{"compound": "bare Rh(111)", "system": "surface Rh atom (bonded to H and 9 Rh, and to N of the adsorbate; 0.1 Å above the adsorbate-free surface's top heavy atom) beside the adsorbed product of the step NH2* → NH* + H* (earlier: NH2 is adsorbed alone), coverage 1.01 per nm²", "method": "r²SCAN+rVV10", "remark": "the product may have lower forms", "d(Rh–H) [Å]": 1.82, "min. Rh-Rh bond distance [Å]": 2.69, "longest Rh–Rh bond [Å]": 2.76, "Rh–N bond length to the adsorbate [Å]": 1.97}